Simulation summary

[PBEsol at r²SCAN's lattice] wurtzite AlN (P63mc, No. 186), Si-Ga pair (Si_Al–Ga_Al), charge +1, C1 symmetry, atom: the defect's Si, with 4 N as neighbours: ωE (stiffest axis, all other atoms clamped) = 550 1/cm
[DFT (r2SCAN)] HfZrO4 (Pc), La on Hf's site next to N on O's site, polar orthorhombic phase, Hf and Zr in alternate (001) planes, charge +2, at a 4-fold site of O, C1 symmetry, atom: the defect's N, with 2 O, 1 Hf, 1 Zr and 1 La as neighbours: ωE (stiffest axis, all other atoms clamped) = 786 1/cm, single-atom vibrational frequency along the axis of intermediate stiffness with all other atoms frozen = 682 1/cm, Einstein wavenumber along the softest principal axis (all other atoms fixed) = 539 1/cm
[RPBE at r²SCAN's lattice] beta-Ga2O3 (C2/m, No. 12), P at the O position, charge -1, at a 3-fold site of O, Cs symmetry, atom: the defect's P, with 5 Ga as neighbours: ωE (stiffest axis, all other atoms clamped) = 467 1/cm
[HSE06 at r²SCAN's lattice] 4H-SiC (P63mc), Ga on Si's site next to interstitial F, 4H polytype, charge 0, Cs symmetry, atom: the defect's F, with 1 C and 1 Ga as neighbours: ωE (stiffest axis, all other atoms clamped) = 782 1/cm
[DFT (r2SCAN)] m-ZrO2, Si-N pair (Si_Zr–N_O), charge -1, at a 4-fold site of O, C1 symmetry, atom: the defect's Si, with 3 O and 1 N as neighbours: ωE (stiffest axis, all other atoms clamped) = 605 1/cm, single-atom vibrational frequency along the axis of intermediate stiffness with all other atoms frozen = 598 1/cm, Einstein wavenumber along the softest principal axis (all other atoms fixed) = 515 1/cm
[DFT (r2SCAN)] ZB GaAs, N-Ga pair (N_As–Ga_As), charge -1, Cs symmetry, atom: the defect's N, with 4 Ga as neighbours (remark: a nearby empty level may soften the modes too much; the cell may be too small): ωE (stiffest axis, all other atoms clamped) = 466 1/cm, single-atom vibrational frequency along the axis of intermediate stiffness with all other atoms frozen = 437 1/cm, Einstein wavenumber along the softest principal axis (all other atoms fixed) = 428 1/cm
[PBEsol at r²SCAN's lattice] BN (F-43m), C on B's site next to O on N's site, charge +1, C3v symmetry, atom: the defect's C, with 3 N as neighbours: ωE (stiffest axis, all other atoms clamped) = 1022 1/cm
[RPBE at r²SCAN's lattice] diamond cubic Si (Fd-3m, No. 227), Cr-Al pair (Cr_i–Al_Si), charge 0, C3v symmetry, atom: the defect's Al, with 4 Si and 1 Cr as neighbours: highest local vibrational mode (LVM) frequency with only this atom allowed to move (64-site supercell, single-k-point sampling) = 434 1/cm